r²SCAN+rVV10 gives tetragonal (P42/nmc) HfO2 with Eu on 12.5% of the cation sites and compensating vacancies on 3.12% of the O sites (stress-free, one quasi-random Hf28Eu4O62 cell) (remark: the tetragonal cell is distorted, and is tetragonal only on average) a mean atomic charge of Eu from Bader analysis of 2.23 e, a mean atomic charge of Hf from Bader analysis of 2.73 e and a mean atomic charge of O from Bader analysis of -1.38 e.